H interstitial in amorphous In-Ga-Sn-O (In:Ga:Sn = 4:1:1), mean value for oxygen sites that each bond to 4 indium atoms by r2SCAN (remark: a learned potential made the glass; not checked against measurements) → energy relative to the average O site, charge +1 0.04 eV
additional aluminum atom in the amorphous GeSe$_2$ matrix, charge state +1, averaged over cells by r2SCAN (remark: not checked against measurements; a learned potential made the glass; the guest binds to a flaw of the glass in some cells; charge or spin leaves the guest in some cells; a lower path may be missing) → migration energy barrier to a distance of 10 Å, referenced to the lowest site 2.53 eV
Si-Si bond oxidation of SiH$_3$-SiH$_3$ (silicon cluster model) by H$_2$O$_2$ in aqueous solution, no further explicit waters, etchant at 1 mol/L, one-step oxidation by PBE0-D3(BJ)/SMD//B3LYP-D4 (remark: this method missed its lab check; another saddle is lower in this method) → ΔG‡(25 °C, largest rise from reactants or any earlier minimum) 162.7 kJ mol⁻¹, log10 of the Eyring rate constant per bond (s⁻¹) at 25 °C and 1 M etchant -15.7
bare β-Ga2O3(010), surface Ga atom (bonded to 5 O; 1.7 Å below the adsorbate-free surface's top heavy atom) beside reacted TaCl5 (split into Cl4Ta (on Ga and O) and Cl (on Ga)), coverage 0.73 per nm² by r²SCAN ΔSCF on r²SCAN+rVV10 geometries (remark: its lab check passed, but had no case like this; the surface is metastable, as it has a lower form; other products may be lower) → binding energy offset of the gallium 2p3/2 photoemission peak from the substrate's own peak 0.42 eV, Ga 2p3/2 CLS in the initial-state approximation, relative to the substrate peak 0.51 eV, core-hole screening contribution to the Ga 2p3/2 BE shift relative to the substrate signal -0.09 eV
HfF4(-111), reaction Hf(C2H5)2* + F* + C2H6(g) → Hf(C2H5)3* + HF(g) at a top Hf atom (originally bonded to 6 F), 1.78 nm² cell by rev-vdW-DF2//r²SCAN+rVV10 (remark: not checked against measurements) → reaction energy of the ligand's uptake 3.02 eV
amorphous InGaZnO$_4$ surface with 6.9 OH groups per nm², band of the bend of OH bonded to Ga and In (one mode per cell) at the reacting site before the step O-HfCl3* + H2O → O-HfCl2(OH)* + HCl (earlier: HfCl4 binds at O-H and loses Cl as HCl), 1.2 nm² surface cell by PBEsol (remark: not checked against measurements; one small patch, and a learned potential made the glass; other bonds also changed, which the equation doesn't show; rough, from few k-points) → in-plane IR intensity per cell (x + y) 150 km/mol
N on O's site near the interface of amorphous Al2O3 on amorphous InGaZn4O7, 0.0 Å into the amorphous Al2O3 from interface 1, at a site bonded to 2 Al + 2 Zn by HSE06 (remark: one site in one model; this method missed its lab check) → isotropic N-14 hyperfine coupling constant of the atom with the largest spin density, charge state 0 26.0 MHz
one Li atom on free-standing monolayer h-BN with a single B vacancy, at 4% biaxial tension by RPBE on r²SCAN+rVV10 geometries (remark: not checked against measurements; leaving the opening costs more) → ΔE‡ for passage through the sheet, relative to the landing site 0.99 eV
hydroxylated monoclinic HfO2(-111), with 2.3 terminal OH, 2.3 bridging OH and 2.3 H2O per nm², surface O atom (bonded to 2 H and Hf; accepting an H bond from O, donating an H bond to N, donating an H bond to O; 0.3 Å below the adsorbate-free surface's top heavy atom) beside reacted Hf(NMe2)4 (split into C6H19HfN3 (with H from the slab, on Hf and O) and C2H7N (with H from the slab, with no bond to the surface)), coverage 0.76 per nm² by r²SCAN on r²SCAN+rVV10 geometries (remark: other products may be lower) → Q$_{Bader}$ of O (ground state) -1.36 e, Q$_{Bader}$ of O (final state, incl. core-hole charge) -0.84 e
O_i near the o-Hf$_{0.5}$Zr$_{0.5}$O$_2$(100)/a-SiO$_2$ interface, 0.5 Å past interface 2 into the amorphous SiO$_2$, for q = 0 bound to 1 O + 1 Zr, for q = -2 bound to 1 Hf + 1 Si + 1 Zr by HSE06 (remark: one site in one model; the defect moves or rebonds away from this site) → M$_{tot}$ (spin) for charge state -1 1 μB, distance from the O atom to its nearest bonded neighbor, Si, in the -1 charge state 1.593 Å, IAO partial charge on O (charge state -1) -0.90 e, peak single-atom spin from Hirshfeld population analysis, on O, in the -1 charge state 0.79 μB
silicon on the carbon site near the interface of SiO$_2$ with the polar faces of 4H-SiC (model 3), SiO$_2$/4H-SiC(000$\bar{1}$) (C face) interface 2, site in the 4H-SiC 5.8 Å from the interface, 4 Si neighbours by r2SCAN (remark: one site in one model; shallow levels aren't counted) → equilibrium defect charge at E$_F$ − E$_V$ = 0, referenced to the 4H-SiC valence band 1 e, stable charge state at the CBM of 4H-SiC 0.00 e
amorphous indium gallium zinc oxide with an atomic ratio of In:Ga:Zn = 1:2:1, Ga atom (bonded to 4 O; 3.21 Å from the defect) at interstitial H (charge -1; as H on metal; nearest metals Zn at 1.6 Å, Ga at 1.9 Å, Ga at 3.0 Å, Ga at 3.1 Å and Ga at 3.2 Å) by r2SCAN (remark: such values missed their lab check; a learned potential made the glass; usually not the lowest form at this charge) → ⁷¹Ga C_Q -10.1 MHz, electric field gradient asymmetry parameter 0.79